formula	space group	method	remark	result
intermetallic Nb2V3Cr	Cmmm	DFT (PBEsol)	-	longitudinal wave speed cL in a polycrystal 5.648 km/s; transverse elastic wave velocity in the polycrystal 2.157 km/s; θD from elastic constants 300.6 K
magnesium nickel gold nitride (MgNi2AuN)	P4/mmm	DFT (PBEsol)	without LO-TO splitting	highest Γ-point phonon frequency 623 cm-1